Calculated properties

BCl3 adsorbed on bare NiAl(110), coverage 1.08 per nm², intact / r²SCAN+rVV10 / shortest bond from adsorbate Cl to surface Al: 2.38 Å / shortest bond from adsorbate B to surface Ni: 2.02 Å / maximum adsorption-induced B–Cl bond length change: 0.254 Å
the aqueous cleavage of the Si-Si bond of Si(SiH3)(NH2)(OH)-SiH3 (a cluster model of silicon with nitrogen) by OH⁻, 3 further explicit waters, etchant at 1 mol/L, associative path / DLPNO-CCSD(T)/CBS//B3LYP-D4 plus ωB97M-V/SMD solvation (remark: this method missed its lab check) / ΔG(separated reactants → reactant complex) at 25 °C: -10.5 kJ/mol / Gibbs energy of activation Δ‡G for TS1 measured from the isolated reactants (formation of the Si-O bond, 25 °C): 44.6 kJ/mol / ΔG(INT1, adduct) at 25 °C relative to separated reactants: 14.3 kJ/mol / G_rel of the second TS (Si–Si bond rupture, 25 °C, zero at the isolated reactants): 19.1 kJ/mol / Gibbs free energy of the second intermediate (bond cleaved, new group on the central atom) relative to the separated reactants at 25 °C: -11.0 kJ/mol / Gibbs free energy of TS3 (H transfer) relative to the separated reactants at 25 °C: -2.3 kJ/mol
substitutional N on the O site in amorphous In-Zn-O (In:Zn = 5:1), O site, originally CN = 3 with r(O–In) = 2.04, 2.07, 2.11 Å, EC − EF = 0, w.r.t. ½N2 and ½O2 / DD-PBE0 (remark: a learned potential made the glass; not checked against measurements, and a related check on crystals missed; a single hole may be bound too weakly; one site in one model) / ΔEf (charge 0): 4.71 eV
Al(CH3)2ClI on Al/Sc-terminated Al3Sc(111) / rev-vdW-DF2 (remark: some starts fell apart, so it may be short-lived) / net charge of the adsorbed species by Bader analysis: -0.75 e / work-function difference between the surface with and without the adsorbate, one adsorbate per 1.16 nm²: 0.03 eV / harmonic ν_max of the adsorbate: 3017 cm^-1
the reaction SiH3N(C(CH3)(NCH3))(CH3)* → SiH2N(C(CH3)(NCH3))(CH3)* + H* on Cu(111) / r²SCAN+rVV10//rev-vdW-DF2 (remark: the same calculation in rev-vdW-DF2 missed its lab check; it probably has a faster way to split) / forward barrier Ea,fwd, referenced to the adsorbed reactant: 0.03 eV / saddle-point energy with respect to the gaseous reactant: -1.45 eV
NiSi(111) surface reaction SiClN(C(CH3)(NCH(CH3)2))(CH(CH3)2) → SiN(C(CH3)(NCH(CH3)2))(CH(CH3)2) + Cl (Ni/Si termination, all species adsorbed) / r²SCAN+rVV10//rev-vdW-DF2 (remark: not checked against measurements; the surface itself rearranges) / reaction energy with each species adsorbed separately: -1.03 eV
the gas-phase dissociative electron attachment e⁻ + ZrF(OH)3 → ZrF(OH)2 + OH⁻ / CCSD(T)//ωB97X-D3(BJ) (remark: not checked against measurements) / 0 K thermochemical limit for the reaction: 3.70 eV
bare TiN(100), ordered monolayer of the carboxylic acid C9H18O2 (R-COOH → RCOO* + ½ H2, R = octyl) / rev-vdW-DF2 (remark: this kind of calculation missed its lab check) / most favourable monolayer density in terms of energy per molecule (of 3.2, 3.74 and 4.48): 4.48 molecules/nm²
amorphous In2O3, 108 O atoms, defect-free, quenched sample 4 / r2SCAN (remark: not checked against measurements; a learned potential made the glass) / site-averaged O 1s binding energy shift ΔEB neglecting final-state effects for the 32 atoms with a first coordination shell of 3 In, relative to the overall O average: -0.27 eV / site-averaged O 1s binding energy shift ΔEB neglecting final-state effects for the 75 atoms with a first coordination shell of 4 In, relative to the overall O average: 0.11 eV
4H-SiC (space group P63mc, No. 186), Cr_i / DD-RSH-CAM (remark: a lower state may be missing; less sure for a partly filled d or f shell; this method missed its lab check) / charge-state transition level (+3/+2) referenced to the VBM: 0.80 eV / charge-state transition level (+3/+2) under the CBM: 2.54 eV / charge-state transition level (+2/+1) referenced to the VBM: 1.50 eV / charge-state transition level (+2/+1) under the CBM: 1.84 eV / charge-state transition level (+1/0) referenced to the VBM: 2.86 eV / charge-state transition level (+1/0) under the CBM: 0.47 eV
Si(111), with one H on each top Si atom, etch step (*Si)GeH(OH)2 + H2O(g) → *SiH + GeH(OH)3(g) (H2O breaking the last Ge-Si back bond), 1.15 nm² cell / transition-state theory on ωB97M-V//r²SCAN+rVV10 with a CCSD(T) cluster correction (remark: r2SCAN+rVV10 missed its lab check on barriers) / log10 of the rate in s⁻¹ at which a free site reacts over the barrier with the gas at 1 Torr, 25 °C: -25.6 / log10 of the rate in s⁻¹ at which a free site reacts over the barrier with the gas at 1 Torr, 250 °C: -13.8 / log10 of the rate in s⁻¹ at which a free site reacts over the barrier with the gas at 1 Torr, 600 °C: -7.4 / log10 of the first-order rate constant in s⁻¹ for reaction of the adsorbed reactant at 25 °C: -20.2 / log10 of the first-order rate constant in s⁻¹ for reaction of the adsorbed reactant at 250 °C: -6.3 / log10 of the first-order rate constant in s⁻¹ for reaction of the adsorbed reactant at 600 °C: 1.1
an adatom of Ni on free-standing monolayer GaSe / rev-vdW-DF2 / stable charge state at midgap Fermi level: 0.00 e
hydroxylated (0001) surface of α-Al2O3 with a bridging OH density of 15.3 nm⁻², reaction O-AlMe(OiPr)* + O3 → O-Al(OiPr)(OOOMe)* (oxidant's insertion; following O-H* + AlMe2(OiPr) → O-AlMe(OiPr)* + CH4; the grafted Al is bonded to one O and one OH of the surface), surface cell area 1.37 nm² / r²SCAN+rVV10 (remark: the saddle covers only a later part of the step; the saddle may be that of another motion) / ΔE_ZPE for the forward barrier, measured from the beginning of the path: 0.00 eV / zero-point energy correction to the transition-state energy relative to the separated reactants: -0.05 eV
one Li atom on suspended single-layer 1H-WS2 with two adjacent S2 double vacancies, each an empty column / HSE06+rVV10 on r²SCAN+rVV10 geometries (remark: the same calculation in r2SCAN+rVV10 missed its lab check; the top is a crossing of two electronic states) / saddle-point energy for permeation relative to the free atom: 0.23 eV / energy at the top of the pass-through path measured from the adatom state on the pristine monolayer: 1.65 eV
low-density a-InGaZnO4 model with ρ = 5.24 g·cm⁻³, O atom (bonded to 2 Ga; 2.74 Å from the defect) at an O vacancy (charge +2; the missing O was bonded to 1 In, 1 Ga and 1 Zn; nearest metals In at 2.2 Å, Zn at 2.7 Å, Ga at 2.8 Å, Zn at 3.0 Å and Zn at 3.2 Å) / r2SCAN (remark: such values missed their lab check; a learned potential made the glass) / C_Q (e²qQ/h) of ¹⁷O: 4.48 MHz / η (EFG): 0.58
GaAs(100)-(2×2), ending in As dimers with one H each, etch step *AsH + HBr(g) → Br (on 2 Ga) + *AsH-H (HBr splitting its H-Br bond), surface unit cell of 1.28 nm² / transition-state theory on HSE06-D3(BJ)//r²SCAN+rVV10 (remark: not checked against measurements) / log10 of the rate in s⁻¹ at which a free site reacts over the barrier with the gas at 1 Torr, 25 °C: -3.0 / log10 of the rate in s⁻¹ at which a free site reacts over the barrier with the gas at 1 Torr, 250 °C: -0.4 / log10 of the rate in s⁻¹ at which a free site reacts over the barrier with the gas at 1 Torr, 600 °C: 1.1 / log10 of the first-order rate constant in s⁻¹ for reaction of the adsorbed reactant at 25 °C: -0.6 / log10 of the first-order rate constant in s⁻¹ for reaction of the adsorbed reactant at 250 °C: 5.1 / log10 of the first-order rate constant in s⁻¹ for reaction of the adsorbed reactant at 600 °C: 8.2
gas-phase dissociative electron attachment e⁻ + AlCl2(SMe) → AlCl2⁻ + SMe / B2GP-PLYP-D3(BJ)//ωB97X-D3(BJ) (remark: not checked against measurements) / 0 K thermochemical limit for the reaction: 1.50 eV
CH3N(C)CH3_ads on ruthenium (0001) / rev-vdW-DF2 / shortest C–Ru bond length between adsorbate and surface: 2.00 Å / shortest N–Ru bond length between adsorbate and surface: 2.32 Å / d_max(C-N) within the adsorbate: 1.48 Å
undercoordinated As with one dangling bond, two bonds to Ga and one to Al near the interface of Al2O3-capped, As-terminated GaAs(001), 1.0 Å into the GaAs from interface 2, the lower As-terminated (001) face of GaAs against Al2O3, total charge 0, reaction: As• + H2 → As-H + H / HSE06 + transition-state theory with a kT/h prefactor (remark: one path at one site in one model; the released atom ends up bonded, not free; not checked against measurements) / common logarithm of the forward rate coefficient in s⁻¹, with zero-point correction, at 125 °C: 6.3 / common logarithm of the forward rate coefficient in s⁻¹, with zero-point correction, at 400 °C: 9.2
antiphase boundary on (0 0 1) with displacement vector 1/2[1 -1 0] in L12 Al3Li / r2SCAN / excess volume per area, ΔV/A: -0.05 Å / shortest Li–Li interatomic distance: 3.96 Å / minimum Li-Al distance: 2.80 Å / shortest Al–Al interatomic distance: 2.80 Å
MgO in the rock-salt structure with Be occupying 2 of the 16 Mg sites in the cell, single quasirandom P1 structure, (001) thin film at a biaxial misfit strain of -2%, pseudocubic lattice parameters a ≤ b / PBEsol on r²SCAN+rVV10 geometries (remark: not checked against measurements) / average BEC of Be along a: 1.99 e / mean Born charge of beryllium in the b direction: 2.06 e / Born effective charge along c averaged over all Be ions: 1.93 e / average BEC of Mg along a: 1.95 e / mean Born charge of magnesium in the b direction: 1.95 e / Born effective charge along c averaged over all Mg ions: 1.97 e
C (space group Fd-3m), Cl on C's site / r²SCAN with HSE06 band edges / highest stable charge q: 2 e
amorphous 2:3:1 indium-gallium-zinc oxide, In atom (neighbours O at 2.08, 2.11, 2.12, 2.13 and 2.20 Å; nearest metal Zn at 3.06 Å; 3.22 Å from the defect) at an O vacancy (charge +1; the missing O was bonded to 1 In and 2 Ga; nearest metals Ga at 1.9 Å, In at 2.6 Å, Ga at 2.8 Å, In at 3.2 Å and Ga at 3.5 Å) / HSE06 on r²SCAN geometries (remark: not checked against measurements; a learned potential made the glass; it may ionize in a larger cell; this method's Ga and In couplings were 30 to 70% too small in two measured radicals; the isotropic part lacks core polarization; this form is never the stable one in HSE06) / Fermi contact term for ¹¹⁵In: 131 MHz / A_min(¹¹⁵In) (hyperfine principal value of smallest magnitude): 130 MHz / ¹¹⁵In HFCC (intermediate-magnitude principal component): 130 MHz / ¹¹⁵In hyperfine coupling tensor principal component (largest in magnitude): 131 MHz
pair of neutral P and Ti atoms in vacuum, lowest state found, E(AB) − E(A) − E(B) / scalar-relativistic MP2 (remark: not checked against measurements) / potential energy of interaction with the atoms 1.8 Å apart: -0.579 eV